1. hafnium zirconium tantalum nitride HfZr2TaN4 (P3m1), -1.5% equibiaxial strain in (0001): PET-OMAD-S (machine-learned potential) V/N 11.1 Å³ per atom
2. Sn2GePb (P3m1): PET-MAD-S 1.6 (machine-learned potential) E_f 0.12 eV atom⁻¹
3. yttrium indium nitride YInN2 (R-3m), using the ScInN2 cell parameters: WC CBM effective mass 0.34 mₑ
4. BiFeAl2O6 (R3): DFT (PBEsol) (remark: not the ground state) harmonic average of the effective mass of holes over crystal directions 1.720 mₑ, largest single-site spin moment (m_max) 3.901 μ_B